Simulation summary

With LDA, we obtain for In3Y5O12 (space group P1) (remark: doubtful: it includes the strain energy of another functional's geometry) an E_mix (ref. In2O3 and Y2O3, both Pbcn) of 5.807 meV/atom.
With GGA-PBEsol, we obtain for In3YO6 (space group Pc) an E_mix (ref. In2O3 and Y2O3, both Pbcn) of 10.04 meV/atom.